DFT results

According to GGA-PBEsol, antifluorite Mg2C (+3% biaxial strain parallel to (001)) (remark: doubtful) has a static dielectric constant κ of 19.6.
At the GAM level, Al1 Ga1 S1 Te1 in P3m1 (remark: doubtful: it includes the strain energy of another functional's geometry) shows an enthalpy of formation of -0.17 eV atom⁻¹.
At the r2SCAN meta-GGA level, Ba1 Bi2 Ca2 in P-3m1 shows a mh* (harmonic average over directions) of 0.415 m0, a GH of 17.18 GPa, an E_VRH of 43.08 GPa, a C11 of 52.09 GPa and a C12 of 22.51 GPa.
At the PET-OMat-S (machine-learned potential) level, Ir2 P2 S1 Te1 in P21 shows an average volume per atom of 17.2 A^3/atom.
At the DFT-LDA level, As1 Cd2 Li2 P1 in R3m shows a mh* (harmonic average over directions) of 0.087 m0.
At the HSE06 hybrid DFT level, Al3 As6 Ga1 In2 in C222 shows a calculated Eg (direct) of 1.633 eV.
At the SCAN level, SrCu2Ge in R-3m shows a DOS within ~0.2 eV of EF of 0.305 states/eV per atom and a Fermi velocity averaged over the Fermi surface of 7.390 10⁵ m/s.
According to HSE12s, In1 Lu1 Sc1 Zn1 in I4/mmm has an average volume per atom of 22.1 A^3/atom.